Computed values

Sc8Si3C3 (space group C2); SG4 (remark: doubtful: the cell and its end members may not have kept one structure); ΔE_mix vs. I-43d Sc4C3 and I-43d Sc4Si3: 136.5 meV atom⁻¹